Computed values

compound	space group	method	remark	result
Hg2InAlCl4	Cm	r²SCAN	-	v_t (polycrystal) 0.810 km/s; Debye temperature derived from elastic moduli 85.75 K
B4PAs2Sb	No. 160	HLE17	-	conduction-band effective mass 0.34 m₀
TiCr5	C2/m	MACE-MPA-0 (machine-learned potential)	without LO-TO splitting	maximum zone-center phonon frequency (no LO-TO splitting) 290 cm-1
FeNiSi2	P4/mmm	GGA-PBEsol	-	volume 10.6 Å3/atom